DFT-HSE06 run on diamond cubic silicon, Li–Au complex (Li(i)–Au(Si)), charge +1, spin 3/2, about C3v symmetry, nucleus: Si with 4 Si at 2.34 to 2.40 Å and 1 Li at 2.45 Å, 4.02 Å from the atom with the most spin, mean of 3 alike (remark: the ground state is unsure; the isotropic part lacks core polarization) finished: eigenvalue of A(²⁹Si) closest to zero = 0.17 MHz, median-magnitude eigenvalue of A(²⁹Si) = 0.27 MHz, ²⁹Si HF tensor principal value Aii (largest in magnitude) = -5.05 MHz
DFT-HSE06 run on 4H-silicon carbide [P6_3mc], complex formed by substitutional vanadium on the Si site and substitutional P on the Si site, 4H polytype, charge +1, spin 1/2, on the quasi-cubic site of Si and the quasi-cubic site of Si, about C1 symmetry, nucleus: Si with 4 C at 1.88 to 1.90 Å, 3.13 Å from the atom with the most spin, mean of 2 alike (remark: the isotropic part lacks core polarization) finished: eigenvalue of A(²⁹Si) closest to zero = -17.6 MHz, median-magnitude eigenvalue of A(²⁹Si) = -18.0 MHz, ²⁹Si HF tensor principal value Aii (largest in magnitude) = -21.1 MHz
DFT-HSE06 run on α-quartz silicon dioxide, Cu–Mg complex (Cu(i)–Mg(Si)), charge +2, spin 3/2, about C1 symmetry, nucleus: Si with 4 O at 1.59 to 1.68 Å, 1.68 Å from the atom with the most spin (remark: the isotropic part lacks core polarization) finished: eigenvalue of A(²⁹Si) closest to zero = 10.6 MHz, median-magnitude eigenvalue of A(²⁹Si) = 11.2 MHz, ²⁹Si HF tensor principal value Aii (largest in magnitude) = 11.7 MHz